Simulation summary

Within r2SCAN+rVV10, Na3Pd4Sc3Te14 in R3m is found to have a ΔHf of -0.8 eV atom⁻¹.